{"formula": "ThCr2Si2-type BaRh2As2(101)", "case": "11.5 Å slab", "xc": "PBEsol", "average DOS within approximately ±0.2 eV of the Fermi level [states/eV per atom]": 0.515}
{"formula": "Fe3PtNi2(100)", "sg": "C2/m", "case": "3.8 Å slab", "xc": "PBEsol", "average DOS within approximately ±0.2 eV of the Fermi level [states/eV per atom]": 1.130, "DOS spin polarization near EF [%]": -65.20, "largest local spin magnetic moment μ_spin [μ_B]": 2.980}
{"formula": "TiPtSi2(100)", "sg": "Pmn21", "case": "8.1 Å slab", "xc": "PBEsol", "average DOS within approximately ±0.2 eV of the Fermi level [states/eV per atom]": 0.479}
{"formula": "Ag3Pd(111)", "sg": "Pm-3m", "case": "11.8 Å slab", "xc": "PBE", "remark": "doubtful", "average DOS within approximately ±0.2 eV of the Fermi level [states/eV per atom]": 0.223}